When strontium fluoride (space group P42/mnm) is calculated with DFT (PBE), the density is 3.462 g/cm³, the mean distance to the nearest neighbour is 2.436 Å, the lattice constant a is 5.569 Å, the lattice constant c is 3.886 Å and the shortest distance from Sr to another atom is 2.436 Å. In experiments on SrF2 (cubic, Fm-3m), the density is 4.277 g/cm³ (single crystal, 300 K).
When tantala (space group Cmmm) (-2.4% biaxial strain in the (001) plane) is calculated with PET-MAD-S 1.6 (machine-learned potential), the energy relative to the unstrained cell is 29.64 meV/atom and the mean in-plane stress, positive in tension is -15.29 GPa.
When ordered Mg0.5Zn0.5O (space group P4/mmm) (-3% uniaxial strain along [110]) is calculated with DFT (PBE), the energy relative to the unstrained cell is 6.237 meV/atom and the uniaxial stress, positive in tension is -7.017 GPa.
When α-ZrSi (space group Pnma) (-2.4% biaxial strain in the (001) plane, other dimensions held) is calculated with DFT (PBEsol), the theoretical band gap is 0.00 eV. In the lab, unstrained ZrSi (B27, Pnma) shows a band gap of 0 eV (metallic, no gap).
We ran DFT (PBE) on ordered ZnSe0.25Te0.75 (space group R3m) (-1.5% uniaxial strain along [0001]) and found that its mean transverse strain is 0.352 %.
We ran PET-MAD-S 1.6 (machine-learned potential) on ScNbSi2 (space group Pmn21) (+1.2% biaxial strain in the (010) plane) and found that its volume is 16.6 Å³ per atom.
We ran DFT (PBEsol) on IGZO (space group R3m) (+3.38% shear strain between [0001] and [1-100]) and found that its energy relative to the unstrained cell is 2.513 meV/atom and its shear stress is 2.017 GPa.
When LaYAl2O6 (space group P4/mmm) (at 5 GPa) is calculated with PBE0@PBE, the theoretical smallest direct gap is 6.082 eV.